Calculations on vanadium on the Mo site in Ta2MoPd (space group P4/mmm, tetragonal) (1 in 8) with r²SCAN+rVV10 (remark: doubtful: it includes the strain energy of another functional's geometry) yield a substitution energy of 0.3 eV. With PBEsol, we obtain for In on the Zn site in Sr3Pt7Zn2 (space group C2/m, monoclinic) (1 in 6) a substitution energy of 0.4 eV. Calculations on Ga on the Hf site in CdI2-type HfS2 (1 in 9) with r²SCAN+D3(BJ) yield a substitution energy of 5.1 eV. With r²SCAN, we obtain for Sn on the Zn site (site 2 of 2) in Ti12AgZn3 (space group P4/mmm, tetragonal) (1 in 6) a substitution energy of -0.9 eV. Calculations on Au on the Zn site in Y2Pd4ZnSi3 (space group P-4m2, tetragonal) (1 in 4) with LDA (remark: doubtful: it includes the strain energy of another functional's geometry) yield a substitution energy of 0.8 eV. With r²SCAN, we obtain for Ba substituting for K (site 1 of 2) in K3Ta2PbO9 (space group P-3m1) (1 in 6) a substitution energy of -4.9 eV. With r²SCAN, we obtain for I on the Se site (site 1 of 3) in BaYBSe4 (space group P21/m, monoclinic) (1 in 16) a substitution energy of 0.8 eV. With PBEsol, we obtain for Y substituting for Sr in Sr2CaAl9 (space group R-3m) (1 in 8) a substitution energy of -0.5 eV. With MACE-MPA-0 (machine-learned potential), we obtain for Si on the Al site in sodalite-type Cd4Al6O12Te (1 in 12) a substitution energy of 0.6 eV. Calculations on Sb on the Ag site in 2H delafossite AgAlO2 (1 in 8) with PBEsol yield a substitution energy of -0.3 eV. Calculations on Cl on the Se site (site 2 of 9) in a sheet of HfSn4SSe9 (1 in 18) with mBEEF (remark: doubtful: it includes the strain energy of another functional's geometry) yield a substitution energy of -1.2 eV. With r²SCAN, we obtain for Rh on the In site in AuIn2 (space group Fm-3m, cubic) (1 in 16) (remark: doubtful) a substitution energy of 1.2 eV. Calculations on Sr on the K site in CsKSb3 (space group Fmmm, orthorhombic) (1 in 6) with PET-OMat-S (machine-learned potential) yield a substitution energy of -0.9 eV. Calculations on V substituting for Ti (5-fold site) in Ti5P3 (space group P63/mcm) (1 in 20) with r²SCAN yield a substitution energy of 0.8 eV. With HSE06, we obtain for Mg on the In site in Cu3Au-type Pt3In (1 in 8) a substitution energy of -0.6 eV. Calculations on Au on the Hg site (site 2 of 2) in CdHgTe2 (space group P3m1, trigonal) (1 in 8) with PBEsol yield a substitution energy of 0.6 eV. With LDA, we obtain for Ge on the As site (site 1 of 6) in GaAlAs2 (space group P1, triclinic) (1 in 12) (remark: doubtful: it includes the strain energy of another functional's geometry) a substitution energy of 1.5 eV. Calculations on Ti on the Nb site in Ta5NbRh2 (space group P-4m2, tetragonal) (1 in 4) with AM05 (remark: doubtful: it includes the strain energy of another functional's geometry) yield a substitution energy of -0.4 eV. Calculations on Sc on the Ti site in L21 TiCo2Ga (1 in 8) with MACE-MPA-0 (machine-learned potential) yield a substitution energy of 0.2 eV. With HSE06, we obtain for Ga on the Cd site in Mg3CdO4 (space group Pmn21, orthorhombic) (1 in 4) (remark: doubtful: it includes the strain energy of another functional's geometry) a substitution energy of -0.4 eV. With HSE06, we obtain for P on the S site (site 1 of 3) in BeLa3LuS7 (space group P63, hexagonal) (1 in 14) (remark: doubtful: it includes the strain energy of another functional's geometry) a substitution energy of 3.5 eV. With SevenNet-l3i5 (machine-learned potential), we obtain for Al on the Fe site (next to 3 Co, 10 Fe and 1 Ge) in Fe6CoGe (space group R-3m, rhombohedral) (1 in 24) a substitution energy of -1.1 eV. Calculations on Ru substituting for Sn in rock-salt SnSe (space group Fm-3m) (1 in 16) with PBEsol (remark: doubtful) yield a substitution energy of 2.3 eV. With MACE-MPA-0 (machine-learned potential), we obtain for Pt on the Ir site in YIrZn (space group Cmcm, orthorhombic) (1 in 12) a substitution energy of -1.0 eV.